Relaxed structures from a DFT study of Se on P's site at the In core of the 30° Shockley partial in InP (F-43m)

They can include metastable forms and reference structures, such as a clean host or a free molecule. Learned potentials proposed many of the starting structures, and made any amorphous part.

The defect in the perfect supercell (In288P287Se), relaxed in r2SCAN:
576
Lattice="21.7031 -20.4618 0 21.7031 20.4618 0 0 0 16.707" pbc="T T T"
P 21.704 -17.902 0
In 24.117 -17.051 0
P 16.88 -14.489 0
P 24.113 -14.494 0
In 19.292 -13.638 0
In 26.524 -13.643 0
P 12.057 -11.081 -0.001
P 19.29 -11.081 0
P 26.522 -11.085 0
In 14.468 -10.228 0
In 21.701 -10.23 0
In 28.932 -10.237 0.002
P 14.468 -7.672 -0.001
P 21.701 -7.673 0
P 28.931 -7.676 0
In 9.646 -6.82 -0.001
In 16.879 -6.819 0
In 24.11 -6.821 0
In 31.34 -6.835 0.017
P 9.646 -4.263 -0.001
P 16.879 -4.262 0
P 24.11 -4.263 0
P 31.323 -4.273 -0.001
P 38.596 -4.272 0.021
In 4.827 -3.41 -0.001
In 12.057 -3.41 -0.001
In 19.289 -3.41 0
In 26.517 -3.408 0
P 4.824 -0.853 -0.001
P 12.057 -0.853 -0.001
P 19.29 -0.852 0
P 26.521 -0.852 0
P 40.997 -0.851 0.001
P 33.761 -0.825 -0.001
In 0.007 0.003 0
In 7.236 -0.001 -0.001
In 14.468 -0.001 0
In 21.7 0 0
In 28.926 0.007 0.006
In 36.182 0.014 0.017
P 7.234 2.557 0
P 14.468 2.557 0
P 21.702 2.558 0
P 28.935 2.561 0
P 36.172 2.565 0
In 9.646 3.407 0
In 16.88 3.407 -0.001
In 24.112 3.411 0
In 31.344 3.417 0.001
In 38.586 3.418 0.002
P 9.644 5.966 0
P 16.881 5.966 -0.001
P 24.115 5.968 -0.001
P 31.348 5.972 -0.001
In 12.056 6.813 0
In 19.293 6.816 0
In 26.525 6.822 0
In 33.76 6.825 0
P 12.056 9.375 0
P 19.295 9.375 0
P 26.527 9.378 -0.001
In 14.472 10.208 0.006
In 21.707 10.228 -0.001
In 28.938 10.232 -0.001
P 14.481 12.78 0.019
P 21.707 12.787 0
P 28.938 12.789 -0.001
In 24.12 13.641 0
P 24.117 16.198 -0.001
In 19.315 17.056 0.006
In 33.678 -3.352 0.138
In 20.501 -17.047 2.089
P 20.497 -14.492 2.088
P 27.73 -14.495 2.088
In 15.675 -13.636 2.089
In 22.909 -13.64 2.088
P 15.674 -11.08 2.088
P 22.906 -11.083 2.088
P 30.139 -11.087 2.089
In 10.851 -10.229 2.088
In 18.085 -10.228 2.088
In 25.316 -10.233 2.089
P 10.851 -7.672 2.088
P 18.084 -7.672 2.088
P 25.316 -7.675 2.088
P 32.548 -7.682 2.096
In 13.262 -6.819 2.088
In 20.495 -6.82 2.088
In 27.724 -6.824 2.091
In 34.953 -6.835 2.101
P 6.03 -4.263 2.088
P 13.262 -4.262 2.088
P 20.495 -4.263 2.088
P 27.721 -4.266 2.089
P 34.979 -4.273 2.107
In 8.441 -3.41 2.088
In 15.673 -3.41 2.088
In 22.904 -3.41 2.089
In 30.123 -3.407 2.101
In 37.386 -3.394 2.101
P 1.208 -0.852 2.088
P 8.44 -0.853 2.088
P 15.674 -0.852 2.088
P 22.906 -0.853 2.088
P 30.14 -0.851 2.089
P 37.384 -0.844 2.096
In 3.621 0.001 2.088
In 10.852 -0.001 2.088
In 18.085 -0.001 2.088
In 25.315 0.002 2.09
In 32.544 0.017 2.102
In 39.8 0.008 2.091
P 3.617 2.558 2.088
P 10.851 2.557 2.088
P 18.085 2.557 2.088
P 25.319 2.558 2.088
P 32.554 2.568 2.089
P 39.791 2.562 2.089
In 6.029 3.409 2.088
In 13.262 3.407 2.088
In 20.496 3.409 2.088
In 27.728 3.414 2.09
In 34.967 3.418 2.091
P 13.263 5.966 2.088
P 20.498 5.967 2.088
P 27.731 5.969 2.088
P 34.966 5.973 2.088
In 8.438 6.815 2.089
In 15.675 6.812 2.089
In 22.91 6.819 2.088
In 30.142 6.824 2.088
P 15.678 9.373 2.093
P 22.91 9.377 2.088
P 30.143 9.38 2.088
In 10.847 10.217 2.092
In 18.091 10.225 2.089
In 25.322 10.23 2.088
P 18.09 12.786 2.091
P 25.322 12.788 2.088
In 20.505 13.638 2.088
In 27.734 13.642 2.088
P 20.504 16.197 2.093
In 22.918 17.053 2.089
P 21.704 -17.903 4.177
In 24.116 -17.051 4.176
P 16.88 -14.491 4.177
P 24.113 -14.493 4.176
In 19.292 -13.638 4.177
In 26.525 -13.643 4.177
P 12.057 -11.081 4.176
P 19.29 -11.082 4.176
P 26.523 -11.085 4.177
In 14.468 -10.228 4.176
In 21.701 -10.23 4.177
In 28.933 -10.235 4.178
P 14.468 -7.671 4.176
P 21.7 -7.673 4.176
P 28.932 -7.676 4.178
In 9.646 -6.82 4.176
In 16.879 -6.819 4.176
In 24.11 -6.821 4.177
In 31.339 -6.823 4.184
P 9.646 -4.263 4.176
P 16.878 -4.262 4.176
P 24.11 -4.263 4.177
P 31.346 -4.264 4.177
P 38.588 -4.264 4.178
In 4.827 -3.41 4.176
In 12.057 -3.41 4.176
In 19.289 -3.41 4.176
In 26.518 -3.409 4.179
In 33.753 -3.405 4.192
P 4.824 -0.853 4.176
P 12.057 -0.853 4.176
P 19.29 -0.853 4.176
P 26.523 -0.852 4.177
P 33.761 -0.85 4.178
P 40.998 -0.851 4.178
In 0.006 0.003 4.177
In 7.236 -0.001 4.176
In 14.468 -0.001 4.176
In 21.7 0 4.177
In 28.931 0.004 4.179
In 36.171 0.009 4.183
P 7.234 2.557 4.176
P 14.468 2.557 4.176
P 21.702 2.557 4.176
P 28.936 2.559 4.177
P 36.172 2.563 4.178
In 9.646 3.407 4.177
In 16.88 3.407 4.177
In 24.113 3.411 4.176
In 31.345 3.417 4.18
In 38.585 3.416 4.178
P 9.645 5.966 4.177
P 16.881 5.966 4.177
P 24.115 5.968 4.176
P 31.348 5.972 4.177
In 12.056 6.814 4.178
In 19.293 6.818 4.176
In 26.525 6.822 4.176
In 33.759 6.825 4.177
P 12.057 9.374 4.178
P 19.294 9.377 4.177
P 26.527 9.378 4.176
In 14.467 10.224 4.178
In 21.706 10.229 4.176
In 28.938 10.232 4.176
P 14.471 12.785 4.179
P 21.706 12.787 4.177
P 28.938 12.789 4.176
In 16.883 13.639 4.178
In 24.118 13.641 4.176
P 24.117 16.198 4.177
In 19.298 17.055 4.178
In 20.5 -17.048 6.265
P 20.497 -14.492 6.265
P 27.73 -14.495 6.265
In 15.674 -13.637 6.265
In 22.909 -13.64 6.265
P 15.673 -11.081 6.265
P 22.907 -11.083 6.265
P 30.141 -11.086 6.265
In 10.851 -10.229 6.265
In 18.085 -10.229 6.265
In 25.317 -10.232 6.265
P 10.851 -7.672 6.264
P 18.084 -7.672 6.265
P 25.316 -7.674 6.265
P 32.553 -7.677 6.265
In 13.263 -6.819 6.265
In 20.495 -6.82 6.265
In 27.724 -6.822 6.265
In 34.963 -6.826 6.264
P 6.03 -4.263 6.264
P 13.262 -4.262 6.265
P 20.494 -4.263 6.265
P 27.728 -4.264 6.265
P 34.972 -4.267 6.264
In 8.442 -3.41 6.265
In 15.673 -3.41 6.265
In 22.903 -3.41 6.265
In 30.135 -3.408 6.265
In 37.382 -3.406 6.265
P 1.208 -0.852 6.265
P 8.44 -0.853 6.265
P 15.674 -0.852 6.265
P 22.907 -0.853 6.265
P 30.141 -0.852 6.265
P 37.381 -0.85 6.265
In 3.621 0.001 6.265
In 10.852 -0.001 6.265
In 18.084 -0.001 6.265
In 25.316 0.002 6.265
In 32.549 0.006 6.266
In 39.793 0.006 6.265
P 3.617 2.558 6.265
P 10.851 2.557 6.265
P 18.086 2.557 6.265
P 25.319 2.558 6.265
P 32.554 2.561 6.265
P 39.79 2.561 6.265
In 6.029 3.409 6.265
In 13.263 3.406 6.265
In 20.496 3.409 6.265
In 27.728 3.412 6.265
In 34.965 3.418 6.265
P 13.263 5.965 6.265
P 20.498 5.967 6.264
P 27.731 5.969 6.265
P 34.966 5.972 6.265
In 8.438 6.816 6.265
In 15.674 6.816 6.264
In 22.909 6.819 6.264
In 30.141 6.824 6.265
P 15.676 9.376 6.264
P 22.911 9.377 6.264
P 30.143 9.38 6.264
In 10.847 10.225 6.265
In 18.088 10.228 6.264
In 25.322 10.231 6.264
P 18.088 12.787 6.264
P 25.322 12.788 6.264
In 20.501 13.64 6.264
In 27.734 13.641 6.264
P 20.501 16.198 6.264
In 22.914 17.053 6.264
In 31.34 -6.823 8.347
In 33.753 -3.406 8.337
In 36.171 0.009 8.347
P 14.472 12.785 8.35
P 21.704 -17.903 8.353
In 24.116 -17.051 8.353
P 16.88 -14.491 8.353
P 24.114 -14.493 8.353
In 19.292 -13.638 8.353
In 26.525 -13.643 8.353
P 12.057 -11.081 8.353
P 19.29 -11.082 8.353
P 26.523 -11.085 8.353
In 14.468 -10.228 8.353
In 21.701 -10.23 8.353
In 28.933 -10.235 8.352
P 14.468 -7.671 8.353
P 21.7 -7.673 8.353
P 28.933 -7.676 8.352
In 9.646 -6.82 8.353
In 16.879 -6.819 8.353
In 24.11 -6.821 8.353
P 9.646 -4.263 8.353
P 16.878 -4.262 8.353
P 24.11 -4.263 8.353
P 31.347 -4.264 8.353
P 38.588 -4.264 8.35
In 4.827 -3.41 8.353
In 12.057 -3.41 8.353
In 19.289 -3.41 8.353
In 26.518 -3.409 8.35
P 4.824 -0.853 8.353
P 12.057 -0.853 8.353
P 19.29 -0.852 8.353
P 26.523 -0.852 8.353
P 33.761 -0.85 8.353
P 40.998 -0.851 8.351
In 0.006 0.003 8.352
In 7.236 -0.001 8.353
In 14.468 -0.001 8.353
In 21.7 0 8.353
In 28.931 0.004 8.351
P 7.234 2.557 8.353
P 14.468 2.557 8.353
P 21.702 2.558 8.353
P 28.936 2.559 8.353
P 36.172 2.563 8.352
In 9.645 3.407 8.353
In 16.88 3.407 8.353
In 24.112 3.411 8.353
In 31.344 3.417 8.35
In 38.585 3.416 8.352
P 9.645 5.966 8.353
P 16.881 5.966 8.352
P 24.115 5.968 8.353
P 31.348 5.972 8.353
In 12.056 6.814 8.352
In 19.293 6.817 8.352
In 26.525 6.822 8.353
In 33.759 6.825 8.353
P 12.057 9.374 8.352
P 19.294 9.376 8.351
P 26.527 9.379 8.353
In 14.468 10.223 8.35
In 21.706 10.229 8.352
In 28.938 10.232 8.353
P 21.706 12.787 8.351
P 28.938 12.789 8.353
In 16.884 13.639 8.351
In 24.118 13.641 8.352
P 24.117 16.198 8.352
In 19.299 17.055 8.35
In 20.501 -17.047 10.441
P 20.497 -14.491 10.441
P 27.73 -14.495 10.441
In 15.675 -13.636 10.441
In 22.909 -13.64 10.441
P 15.674 -11.08 10.441
P 22.906 -11.083 10.441
P 30.14 -11.087 10.441
In 10.851 -10.229 10.441
In 18.085 -10.228 10.441
In 25.317 -10.232 10.441
P 10.851 -7.672 10.441
P 18.084 -7.672 10.441
P 25.316 -7.674 10.442
P 32.549 -7.682 10.434
In 13.262 -6.819 10.441
In 20.495 -6.82 10.441
In 27.724 -6.824 10.439
In 34.954 -6.835 10.427
P 6.03 -4.263 10.441
P 13.262 -4.262 10.441
P 20.495 -4.262 10.442
P 27.721 -4.265 10.441
P 34.98 -4.273 10.422
In 8.441 -3.41 10.441
In 15.673 -3.41 10.441
In 22.904 -3.41 10.441
In 30.123 -3.407 10.429
In 37.387 -3.394 10.428
P 1.208 -0.852 10.441
P 8.44 -0.853 10.441
P 15.674 -0.852 10.442
P 22.906 -0.852 10.441
P 30.14 -0.851 10.442
P 37.384 -0.844 10.434
In 3.621 0.001 10.441
In 10.852 -0.002 10.441
In 18.084 -0.001 10.441
In 25.315 0.002 10.44
In 32.544 0.017 10.428
In 39.8 0.008 10.438
P 3.617 2.558 10.441
P 10.851 2.557 10.441
P 18.085 2.557 10.441
P 25.319 2.558 10.441
P 32.554 2.568 10.441
P 39.791 2.562 10.441
In 6.029 3.409 10.441
In 13.262 3.407 10.441
In 20.496 3.409 10.441
In 27.728 3.414 10.44
In 34.967 3.418 10.439
P 13.263 5.966 10.441
P 20.498 5.967 10.441
P 27.731 5.97 10.441
P 34.966 5.973 10.441
In 8.438 6.815 10.441
In 15.675 6.812 10.44
In 22.909 6.819 10.441
In 30.142 6.824 10.441
P 15.679 9.373 10.435
P 22.91 9.377 10.44
P 30.143 9.38 10.441
In 10.848 10.218 10.438
In 18.091 10.225 10.44
In 25.322 10.231 10.441
P 18.09 12.785 10.438
P 25.322 12.788 10.44
In 20.505 13.638 10.439
In 27.734 13.642 10.441
P 20.504 16.196 10.435
In 22.918 17.053 10.44
In 33.678 -3.352 12.39
P 21.704 -17.902 12.529
In 24.117 -17.051 12.53
P 16.88 -14.489 12.53
P 24.113 -14.493 12.53
In 19.293 -13.638 12.529
In 26.525 -13.643 12.53
P 12.057 -11.081 12.53
P 19.29 -11.081 12.53
P 26.522 -11.085 12.53
In 14.468 -10.228 12.53
In 21.701 -10.23 12.53
In 28.932 -10.236 12.527
P 14.468 -7.672 12.53
P 21.701 -7.673 12.53
P 28.931 -7.676 12.53
In 9.646 -6.82 12.53
In 16.879 -6.819 12.53
In 24.11 -6.821 12.53
In 31.34 -6.835 12.514
P 9.646 -4.263 12.53
P 16.878 -4.262 12.53
P 24.11 -4.263 12.53
P 31.323 -4.272 12.532
P 38.597 -4.273 12.508
In 4.827 -3.41 12.53
In 12.057 -3.41 12.53
In 19.289 -3.41 12.53
In 26.517 -3.408 12.529
P 4.824 -0.853 12.53
P 12.057 -0.853 12.53
P 19.29 -0.852 12.53
P 26.521 -0.852 12.53
P 40.997 -0.851 12.529
P 33.761 -0.825 12.531
In 0.007 0.003 12.529
In 7.236 -0.001 12.53
In 14.468 -0.001 12.53
In 21.7 0 12.53
In 28.926 0.007 12.524
In 36.182 0.014 12.513
P 7.234 2.557 12.53
P 14.468 2.557 12.53
P 21.702 2.558 12.53
P 28.935 2.561 12.53
P 36.172 2.565 12.53
In 9.646 3.407 12.53
In 16.88 3.407 12.53
In 24.112 3.411 12.529
In 31.344 3.417 12.529
In 38.587 3.418 12.527
P 9.645 5.966 12.53
P 16.881 5.966 12.529
P 24.115 5.968 12.529
P 31.348 5.972 12.53
In 12.056 6.813 12.53
In 19.293 6.816 12.529
In 26.525 6.822 12.53
In 33.76 6.825 12.53
P 12.056 9.375 12.529
P 19.295 9.375 12.528
P 26.527 9.379 12.529
In 14.473 10.207 12.522
In 21.707 10.228 12.529
In 28.938 10.232 12.53
P 14.483 12.779 12.507
P 21.707 12.787 12.528
P 28.938 12.789 12.529
In 16.901 13.627 12.533
In 24.12 13.641 12.529
P 24.117 16.198 12.529
In 19.316 17.055 12.522
In 20.503 -17.046 14.618
P 20.497 -14.49 14.618
P 27.729 -14.496 14.618
In 15.675 -13.637 14.618
In 22.909 -13.64 14.618
P 15.673 -11.081 14.618
P 22.907 -11.083 14.618
P 30.134 -11.089 14.618
In 10.851 -10.229 14.618
In 18.085 -10.229 14.618
In 25.317 -10.232 14.618
P 10.851 -7.672 14.618
P 18.084 -7.672 14.618
P 25.317 -7.674 14.619
P 32.529 -7.682 14.618
In 34.966 -6.994 14.616
In 13.262 -6.819 14.618
In 20.495 -6.82 14.618
In 27.725 -6.822 14.618
P 6.03 -4.263 14.618
P 13.262 -4.262 14.618
P 20.494 -4.263 14.618
P 27.725 -4.264 14.618
Se 34.967 -4.263 14.617
In 8.441 -3.41 14.618
In 15.673 -3.41 14.618
In 22.904 -3.41 14.618
In 30.123 -3.395 14.619
In 37.542 -3.351 14.617
P 1.207 -0.852 14.618
P 8.44 -0.853 14.618
P 15.674 -0.852 14.618
P 22.906 -0.852 14.618
P 30.132 -0.845 14.619
P 37.377 -0.824 14.618
In 3.621 0 14.618
In 10.852 -0.001 14.618
In 18.084 -0.001 14.618
In 25.315 0.002 14.618
In 32.533 0.014 14.619
In 39.808 0.017 14.618
P 3.617 2.557 14.618
P 10.851 2.557 14.618
P 18.086 2.557 14.618
P 25.318 2.559 14.618
P 32.553 2.565 14.619
P 39.791 2.568 14.618
In 6.029 3.408 14.618
In 13.262 3.406 14.618
In 20.497 3.409 14.618
In 27.727 3.413 14.618
In 34.966 3.417 14.619
P 13.263 5.966 14.618
P 20.498 5.967 14.618
P 27.731 5.969 14.618
P 34.966 5.971 14.618
In 8.437 6.813 14.618
In 15.675 6.813 14.618
In 22.909 6.819 14.618
In 30.141 6.824 14.618
P 15.676 9.375 14.618
P 22.911 9.377 14.618
P 30.143 9.38 14.618
In 10.841 10.208 14.618
In 18.092 10.218 14.618
In 25.323 10.231 14.618
P 18.097 12.78 14.618
P 25.322 12.788 14.618
In 20.511 13.639 14.618
In 27.734 13.641 14.618
P 20.501 16.198 14.618
In 22.917 17.053 14.618
In 16.899 13.627 16.704
